DFT results

We ran PBE+D3(BJ) on Cl8HfZr (P2) (under 4 GPa pressure) and found that its length of lattice vector a is 5.955 Å, its b lattice parameter is 6.881 Å, its lattice parameter c is 5.936 Å, its ρ_calc is 4.000 g/cm³, its mean NN distance is 2.369 Å and its shortest Zr nearest-neighbour distance is 2.303 Å. We ran PBEsol on C2HfN3Nb2Zr2 (Imm2) (+2.4% uniaxial deformation along [100]) and found that its length of lattice vector a is 3.269 Å, its b lattice parameter is 4.494 Å, its lattice parameter c is 15.82 Å, its ρ_calc is 8.756 g/cm³, its mean NN distance is 2.232 Å and its shortest C nearest-neighbour distance is 2.196 Å.